a-In–Ga–Zn–O with cation ratio In:Ga:Zn = 1:2:1, O atom (neighbours Ga at 1.87 Å (which has 5 O), Zn at 1.97 Å (3 O), Zn at 2.04 Å (4 O), In at 2.40 Å (6 O); 2.4 Å from the defect) at an O vacancy (charge 0; the missing O was bonded to 1 Ga and 3 Zn; nearest metals Zn at 1.5 Å, Zn at 1.6 Å, Zn at 1.6 Å, Ga at 2.7 Å and In at 3.5 Å), 1 eV broadening, energy scale calibrated to ZnO's measured peak | r2SCAN with half a core hole (remark: such values missed their lab check; a learned potential made the glass) | onset of the O K-edge absorption (where the cross-section reaches 0.25 Mb) 532.24 eV | centroid of the O K-edge absorption (over 528 to 548 eV) 539.00 eV | peak energy of the O K-edge absorption (1st of 3 peaks) 535.0 eV | peak energy of the O K-edge absorption (2nd of 3 peaks) 539.0 eV | peak energy of the O K-edge absorption (3rd of 3 peaks) 542.6 eV
monoclinic HfO2 (No. 14), hafnium vacancy defect, net spin 0 μB at charge 0 and 1 μB at charge -1 | DD-r2SCAN (remark: a lower electronic state was found; one vibration describes it poorly; such values missed their lab check) | Huang Rhys factor (charge 0, from the geometry of charge -1) 38 | effective phonon energy (charge 0, along the 0/-1 configuration coordinate) 65 meV | Huang Rhys factor (charge -1, from the geometry of charge 0) 140 | effective phonon energy (charge -1, along the 0/-1 configuration coordinate) 29 meV
zinc-blende GaAs (F-43m), Mg migration by the interstitial mechanism, path: the lowest for long-range travel, charge +2 | DFT-r2SCAN | migration barrier 0.85 eV
amorphous InGaO_x (In/Ga = 1/2), O atom (bonded to 1 In and 3 Ga; 3.07 Å from the defect) at interstitial H (charge +1; as a hydroxyl; nearest metals Ga at 2.4 Å, Ga at 2.4 Å, Ga at 2.7 Å, Ga at 2.8 Å and Ga at 3.0 Å) | LAK on r2SCAN geometries (remark: such values missed their lab check; a learned potential made the glass; includes a lasting rearrangement of the glass) | quadrupole coupling C_Q of ¹⁷O 3.65 MHz
decomposition of adsorbed Al(CH3)Cl to adsorbed AlCl and adsorbed CH3 on Al/Co-terminated CoAl(110) | rev-vdW-DF2 (remark: this method puts whole depositions too far uphill) | reaction energy (each species adsorbed separately) -0.28 eV
a-In–Ga–Zn–O with cation ratio In:Ga:Zn = 1:3:2, Zn atom (neighbours O at 1.89, 1.97 and 2.01 Å; nearest metal In at 2.77 Å; 4.78 Å from the defect) with the most spin in its sphere at an O vacancy holding one H (charge 0; as H on metal; the missing O was bonded to 1 In, 1 Ga and 2 Zn; nearest metals Ga at 1.6 Å, Zn at 1.9 Å, In at 2.6 Å, Zn at 2.6 Å and Zn at 3.6 Å) | LAK on r2SCAN geometries (remark: a learned potential made the glass; it may ionize in a larger cell; this form is never the stable one in HSE06) | net s spin on the atom (in its PAW sphere) 0.088 electrons | net p spin on the atom (in its PAW sphere) 0.068 electrons | net d spin on the atom (in its PAW sphere) 0.000 electrons
single gas-phase pair of neutral Ni and Os atoms, lowest electronic state found, relative to the separate atoms | scalar-relativistic LDA (remark: not checked against measurements) | interaction energy (0.35 Å apart) 7530.0 eV | interaction energy (0.4 Å apart) 5077.2 eV | interaction energy (0.45 Å apart) 3546.2 eV | interaction energy (0.5 Å apart) 2543.6 eV | interaction energy (0.6 Å apart) 1352.9 eV | interaction energy (0.7 Å apart) 727.9 eV
amorphous Ga-Zn oxide (Ga:Zn = 1:2), Zn atom (bonded to 4 O; 3.79 Å from the defect) at an O vacancy (charge 0; the missing O was bonded to 1 Ga and 2 Zn; nearest metals Ga at 1.5 Å, Zn at 1.6 Å, Zn at 2.0 Å, Ga at 3.1 Å and Zn at 3.6 Å) | DFT-r2SCAN (remark: such values missed their lab check; a learned potential made the glass) | quadrupole coupling C_Q of ⁶⁷Zn 3.3 MHz | field-gradient asymmetry η 0.70